First-principles data

## amorphous InGaZnO4 (cooled at 270 K/ps), O atom (bonded to 1 In, 1 Ga and 2 Zn at 1.93 to 2.19 Å), defect-free, quenched sample 6
HSE06 on r2SCAN geometries results
remark: such values missed their lab check; a learned potential made the glass
C_Q (e²qQ/h) of ¹⁷O: -3.06 MHz